Computed values

Compound  Space group  Functional  ΔE_f [eV per atom]
PtNiSi2  Pmc2_1  rev-vdW-DF2  -0.57
NaH3N3C3O3Cl  R3m  MACE-MPA-0 (machine-learned potential)  -0.96